Computed values

formula & space group & system & functional & remark & substitutional energy [eV] \\
\hline
Ge1 O4 Si1 & Pmmm, orthorhombic & sulfur atom occupying an oxygen lattice site (SO) (next to 3 Ge), 1 out of 32 & r2SCAN & - & 7.04 \\
In4Sn5 & I4/mmm & Ga substituting for Sn (next to 8 In and 4 Sn), 1 in 15 & PET-OMAD-S (machine-learned potential) & - & 0.19 \\
indium nitride (InN) & F$\bar{4}$3m, cubic & phosphorus atom occupying a nitrogen lattice site (PN), 1 out of 16 & HSE06 & doubtful: it includes the strain energy of another functional's geometry & 0.26 \\
MgVO3 & Cmcm & In substituting for Mg, 1 in 6 & WC & doubtful: it includes the strain energy of another functional's geometry & 4.40 \\
NiAl3 & Pnma & Pd substituting for Ni, 1 in 8 & PET-OMat-S (machine-learned potential) & - & -0.25 \\
Ni8AgCu4Sn3 & Pmmm & Mn substituting for Ni (next to 2 Ag, 4 Cu, 4 Ni and 2 Sn), 1 in 16 & r2SCAN & - & 0.00 \\
chalcopyrite-type zinc tin antimonide & - & vanadium atom occupying a tin lattice site, 1 out of 8 & PBEsol & doubtful & 1.65 \\
monoclinic tungsten diphosphide & - & iridium atom occupying a tungsten lattice site (IrW), 1 out of 12 & OFR2 & doubtful: it includes the strain energy of another functional's geometry & 0.75 \\
intermetallic Ta$_{2}$VRu$_{5}$ & Pbam, orthorhombic & hafnium atom occupying a vanadium lattice site (Hf$_{\mathrm{V}}$), 1 out of 4 & PBEsol & - & -0.12 \\
intermetallic Pd$_{3}$Cu$_{7}$ & P$\bar{1}$, triclinic & nickel atom occupying a palladium lattice site (NiPd) (next to 12 Cu), 1 out of 9 & PBEsol & - & 0.55 \\
O8 Si3 Zn2 & C2/m, monoclinic & cadmium atom occupying a zinc lattice site (CdZn), 1 out of 6 & r2SCAN & - & 1.62 \\
intermetallic SrNiCuGa & R3m, rhombohedral & zinc atom occupying a copper lattice site (ZnCu), 1 out of 8 & PET-OMat-S (machine-learned potential) & - & -0.10 \\